Computed values

Formula & Case & Method & Remark & Result \\
\hline
gaseous ZnClBr & name: bromochlorozinc & ωB97M-V//ωB97X-D3(BJ) & - & Br 4p character of the vertically ionized orbital 93 %; Cl 3p character of the vertically ionized orbital 5 %; r.m.s. radius of the orbital that loses an electron on vertical ionisation 1.6 Å \\
Ga single atom + V_S(top) in free-standing 1T-ZrS$_{2}$ monolayer & - & rev-vdW-DF2 on r2SCAN+rVV10 geometries & the same calculation in r2SCAN+rVV10 missed its lab check; a site away from the opening is lower & depth of the deepest binding site below the free-atom energy (positive if bound) 2.33 eV; lowest-energy-site energy with respect to an adatom on the pristine monolayer 0.19 eV \\